First-principles data

* Nb₆Rh₂Ta in C2/m, No. 12: r2SCAN CIELAB lightness L* 86, a* 0.00, b* (CIELAB color) 7, C* (CIELAB color) 7
* CaMg₄Sn₂ in P4₂/mnm, No. 136: r2SCAN CIELAB lightness L* 82, a* -1, b* (CIELAB color) -1, C* (CIELAB color) 2
* Pd₃Zn₂Zr in P-3m1, No. 164: r2SCAN CIELAB lightness L* 72, a* 0.00, b* (CIELAB color) 3, C* (CIELAB color) 3
* IrPtTe₃ in R-3m, No. 166: r2SCAN+rVV10 CIELAB lightness L* 76, a* 1, b* (CIELAB color) -1, C* (CIELAB color) 2
* NbRhSi in Pnma: r2SCAN CIELAB lightness L* 79, a* 1, b* (CIELAB color) 3, C* (CIELAB color) 3
* IrPt₃Sc₄ in Pmmm, No. 47: r2SCAN CIELAB lightness L* 78, a* -1, b* (CIELAB color) 37, C* (CIELAB color) 37
* BaRu₄Si₄ in P4₂/n, No. 86: r2SCAN CIELAB lightness L* 73, a* 0.00, b* (CIELAB color) 4, C* (CIELAB color) 4
* Ca₂GaNi₇P₃ in I-4m2, No. 119: r2SCAN CIELAB lightness L* 78, a* -3, b* (CIELAB color) 6, C* (CIELAB color) 7